With r2SCAN with half a core hole, we obtain for an O atom (neighbours Ga at 1.86 Å (which has 4 O), Ga at 1.87 Å (4 O), Ga at 2.05 Å (5 O), Zn at 2.17 Å (4 O)) in amorphous InGaZnO4 (defect-free, quenched sample 7, 1 eV broadening, energy scale calibrated to ZnO's measured peak) (remark: such values missed their lab check; a learned potential made the glass) an E_onset (O K-edge, σ = 0.25 Mb) of 533.16 eV, a centre of gravity of the oxygen K-edge X-ray absorption spectrum over 528–548 eV of 539.28 eV, an oxygen K-edge absorption peak energy (1st of 2 peaks) of 536.2 eV and a position of the 2nd of 2 oxygen K-edge absorption peaks of 539.1 eV.